Computed values

1. KLaCo4P4 (potassium lanthanum cobalt phosphide) (P4/mmm): r2SCAN (remark: the magnetic order is undecided) magnetic moment 0.0 μB/atom
2. CsMnCl4 (Cmcm): r²SCAN+U+rVV10 (remark: the magnetic order is undecided) magnetic moment 0.7 μB/atom
3. Li5AlGe2 (P-6m2): PBE magnetic moment 0.0 μB/atom
4. PbSe (P63/mmc): r²SCAN+rVV10 magnetic moment 0.0 μB/atom
5. NiNa2IO6 (P1): r²SCAN+U (remark: the magnetic order is undecided) magnetic moment 0.1 μB/atom
6. CoMnF4 (cobalt manganese fluoride) (P2): r²SCAN+U magnetic moment 0.7 μB/atom
7. EuRhAs (europium rhodium arsenide) (I4_1md): r2SCAN magnetic moment 0.0 μB/atom
8. ZnCo2O3 (Cc): r2SCAN magnetic moment 0.0 μB/atom
9. thortveitite-type Mg2As2O7 (C2/m): r²SCAN+U magnetic moment 0.0 μB/atom
10. L12 Ni3Ti: BEEF-vdW magnetic moment 0.0 μB/atom
11. SrNi2Si2 (strontium nickel silicide) (I4/mmm): PBE magnetic moment 0.0 μB/atom
12. CrF2 (P21/c): r²SCAN+U+rVV10 magnetic moment 1.3 μB/atom